Compound & Case & Functional & Remark & Initial-state In 1s binding-energy shift (relative to its element's mean in the defect-free film) [eV] & Initial-state In 1s binding-energy shift (relative to the same atom without the defect) [eV] \\
\hline
amorphous-phase InGaZnO$_4$ & In atom (bonded to 6 O; 2.40 Å from the defect) at an O vacancy (charge +2; the missing O was bonded to 3 In and 1 Ga; nearest metals In at 2.2 Å, Ga at 2.2 Å, In at 2.4 Å, In at 2.9 Å and Zn at 3.5 Å) & r²SCAN & not checked against measurements; a learned potential made the glass; without the cell's charged background, about 0.2 eV higher per unit of positive charge; with the core hole its sign may differ & -0.05 & -0.14 \\